unsupported 5-cation-layer ZrO2 (-111) slab cleaved from the monoclinic P21/c phase, each face with 4 O exchanged for NH per 44 Å² / one-shot HSE06 on r2SCAN+rVV10 orbitals and geometries (remark: not checked against measurements) / surface energy (mean of both faces, relative to the crystal and free NH3 and H2O at 0 K): 2.63 J/m2 / energy with respect to the bulk monoclinic (P21/c) phase and isolated NH3 and H2O molecules at 0 K: 728.9 meV per cation / ΔE_rxn of the bare slab with NH3, evolving H2O, per O exchanged for NH (negative if exothermic): 1.100 eV